Computed values

With rev-vdW-DF2, we obtain for the reaction Mo(C6H6)2* → Mo(C6H6)* + C6H6* on Mo(321) (remark: close to its periodic image, so may depend on the cell's size; the barrier may be too low, as DFT didn't follow the whole path; DFT didn't follow the whole path; an earlier saddle may be higher) a length of the breaking Mo-C bond in the transition state of 3.69 angstrom, an absolute value of the transition-state imaginary frequency, frozen slab of 57 cm⁻¹, a q_ads(TS), net Bader charge of -1.99 e and a ZPE correction to E_a,fwd of 0.02 eV.